* indium(I) tetrafluoroborate (InBF₄) in #216: r2SCAN+rVV10 formation energy -2.70 eV per atom
* Ba2SrNbO5(OH) in P1: evGW0 calculated band gap 5.98 eV
* Sn₄P₃S in #221: r2SCAN density 5.63 g/cm³, energy above competing phases 61 meV/atom, states at Fermi level 0.39 per eV per atom
* LiPbCl₃ in #161: r2SCAN density 4.32 g/cm³, energy above competing phases 24 meV/atom, cohesive energy 3.30 eV/atom